DFT results

[RPBE + harmonic transition-state theory on rescaled rev-vdW-DF2 geometries and vibrations] near-surface diffusion of atomic F into the Cu(100) slab, the most weakly bound atom of an adsorbed layer of 10.2 F atoms/nm² (6 per cell), with the others left on the surface, from its most stable site on the surface to that 2.15 to 4.3 Å deep (remark: not checked against measurements; a lower route may have been missed; rough, as the saddle is mainly a motion of other atoms; the saddle leads to a state with another adatom moved): base-10 logarithm of the rate constant in s⁻¹ at 200 °C = -13.3, base-10 logarithm of the rate constant in s⁻¹ at 300 °C = -8.8, base-10 logarithm of the rate constant in s⁻¹ at 400 °C = -5.7